DFT results

Calculations on Mo2O6·H2O (P-1, #2) with derived from perturbation theory for the dielectric response (r2SCAN) yield a maximum principal refractive index n_max of 2.41 and a maximum principal value of the molybdenum Born effective charge tensor of 8.97 e.
With r2SCAN, we obtain for Li3InAl4Te8 (P-4) a mean atomic volume of 32.5 Å3/atom.
With HSE06, we obtain for CCa2F2N2 (C2/m, #12) a magnetic moment of 0.00 μB per atom.
With harmonic phonons in HSE06 (as a correction to r2SCAN's), we obtain for CuKS2 (Cmcm, #63) (element: Cu) a lowest HSE06 optical phonon frequency at Γ (negative if imaginary) of 30 1/cm, a maximum HSE06 phonon frequency at Γ (no NAC) of 411 1/cm, a phonon ω_min over cell-doubling q (HSE06, < 0 if imaginary) of 25 1/cm, a frequency of the most unstable phonon mode in HSE06 (negative, or 0 if all modes are stable) of 0 1/cm, a highest HSE06 phonon frequency of 418 1/cm and a first moment of the normalized HSE06 phonon DOS of 186 1/cm.
With r2SCAN, we obtain for La2Sb3Te (P4mm) a mass per unit volume of 6.78 g/cm3, an energy above the lowest-energy combination of other phases of 102 meV atom⁻¹, a cohesive energy of 4.12 eV atom⁻¹ and a Fermi-level density of states of 0.48 per eV per atom.
Calculations on α-lithamide (I-4, #82) with r2SCAN+rVV10 yield an E_f of -0.59 eV atom⁻¹. Measurements on LiNH2 (I-4) find a formation enthalpy of -179.5 kJ/mol (single crystal, 298 K).
With r2SCAN, we obtain for N2SrTi (P4/nmm, #129) a vertical energy spacing from the valence band edge to the next band below of 0.00 eV, a minimum energy separation to the next conduction band for states near the CBM of 1.65 eV, a smallest energy separation to the next band among states near the valence band maximum of 0.00 eV and an averaged effective mass of the heavier carrier type (electron or hole) of 0.60 m_0.
Calculations on indium oxide chloride (Pmmn, #59) with vdW-DF3-opt2 yield a mean atomic volume of 19.6 Å3/atom.
With r2SCAN, we obtain for AlIrLi2 (F-43m, #216) a calculated band gap of 0.00 eV.
With r2SCAN, we obtain for Ba2HfO6Sb (Cmmm, #65) a mean atomic volume of 14.9 Å3/atom.
Calculations on Br2ORe (C2/m, #12) with r2SCAN yield a minimum plasma energy over polarizations of 0.96 eV, a solar absorptance αs (flat surface) of 56 %, a plasmonic figure of merit −ε′/ε″ at 633 nm of 0.00, a power reflection coefficient at 633 nm of 44 % and a T_vis (daylight, 10 nm thick film) of 93 %.
Calculations on AlMoO6Sc (Pbcn, #60) with r2SCAN+U yield an E_f of -2.86 eV atom⁻¹.
With r2SCAN+rVV10, we obtain for BaZrN2 (P4/nmm) an E_f of -1.60 eV atom⁻¹.
With HSE06, we obtain for Pb3Bi2Te6 (R-3m) a calculated smallest direct gap of 0.99 eV.
Calculations on B2HgSe4 (I-4, #82) with r2SCAN yield a magnetic moment of 0.00 μB per atom.
Calculations on aluminium tantalate (Pbcn, #60) with r2SCAN, of the electrons alone, at long wavelengths yield an optical index n of 2.120 and a Δn of 0.115.
With r2SCAN, we obtain for Cs2O7Zr3 (P-1, #2) an electronic dielectric permittivity εel (r2SCAN meta-GGA) of 3.41.
With HSE06, we obtain for Li6Mg5In4Cl20 (C2/m) a calculated band gap of 4.11 eV.
With r2SCAN, we obtain for AgZnNb3O9 (Cc) a mean atomic volume of 12.4 Å3/atom.
With r2SCAN+rVV10, we obtain for AgAs2CuNa4 (Pmma, #51) an electron density-of-states effective mass of 0.46 m_0, an electron effective mass in the lightest direction of 0.14 m_0, a largest principal value of the conduction-band effective mass tensor of 0.87 m_0, an interband spacing to the next-higher band at the electron band edge of 0.08 eV, a hole density-of-states effective mass of 0.98 m_0 and an effective hole mass mh* along the direction of smallest mass of 0.15 m_0.
With r2SCAN, we obtain for Cu2Li3P2 (R-3m, #166) a median-to-maximum ratio of the plasma frequencies along the three principal axes of 1 and a red-green coordinate a* minus yellow-blue coordinate b* of -6.
With r2SCAN, we obtain for As2CaCu2Li2 (R-3m, #166) an E_f of -0.76 eV atom⁻¹.
Calculations on BrCl3Pb (C2/m, #12) with r2SCAN yield a high-frequency dielectric constant of 4.43.
Calculations on Br3SbZn3 (Pm, #6) with DD-RSH-CAM with spin-orbit coupling yield a calculated DD-RSH-CAM minimum direct gap minus fundamental gap of 0.00 eV.